Simulation summary

Q: What does rev-vdW-DF2 give for an ordered monolayer of the carboxylic acid C12H24O2 (R-COOH → RCOO* + H*, R = undecyl, H* on a surface anion) on bare rutile SnO2(110) (3.11 molecules per nm², 2 per cell) (remark: sensitive to the slab's thickness)?
A: The number of gauche bonds in the tails is 0 per cell, the mean number of bonds to the surface is 1.5 per molecule and the mean bond length from the molecule's O to the surface's Sn is 2.16 Å.

Task: estimate the rev-vdW-DF2 result for an ordered monolayer of the thiol C4H10S (R-SH → RS* + ½ H2, R = butyl) on clean RuAl(110) surface (areal density 5.32 nm⁻², 2-molecule supercell) (remark: r2SCAN+rVV10's magnetism here may be an artefact).
Answer: number of gauche bonds in the tails 0 per cell, mean number of bonds to the surface 2 per molecule and mean bond length from the molecule's S to the surface's Ru 2.35 Å